First-principles data

GdBiO3 in P31m | r²SCAN | bulk modulus B: 105 GPa
AsCd3Cr8InS12Se3 in Pm | r²SCAN | bulk modulus B: 85 GPa
Ba2CuNiMn2N3 in Immm | r²SCAN | bulk modulus B: 86 GPa
FeGe2Pt in Pmc21 | r²SCAN | bulk modulus B: 135 GPa